Simulation summary

We ran HISS on a Si dangling orbital (•Si≡Ge2Si) in the near-interface region of HfO<sub>2</sub>/SiO<sub>2</sub> on (001)-oriented Si<sub>0.75</sub>Ge<sub>0.25</sub> strained to the Si lattice (0.6 Å into the Si0.75Ge0.25 from interface 4, the lower (001) face of Si0.75Ge0.25 against SiO2, total charge +1, reaction: Si-H → H in one of that atom's back bonds) (remark: one path at one site in one model; a carrier stays in the bands, so the reacting atoms have another charge; the same calculation in HSE06 missed its lab check) and found that its E<sub>a</sub> (forward) is 1.73 eV, its activation energy of the reverse reaction is 0.29 eV and its reaction energy is 1.45 eV.
We ran DFT-HSE06 on an Al dangling bond (backed by three N) near the interface of Si<sub>3</sub>N<sub>4</sub> on the polar faces of Al<sub>0.25</sub>Ga<sub>0.75</sub>N (0.7 Å into the Al0.25Ga0.75N from interface 1, the metal face, (0001), of Al0.25Ga0.75N against Si3N4, total charge 0, reaction: Al-H → bare Al + H on a nearby anion) (remark: one path at one site in one model; not checked against measurements) and found that its E<sub>a</sub> (forward) is 2.26 eV, its activation energy of the reverse reaction is 0.10 eV and its reaction energy is 2.16 eV.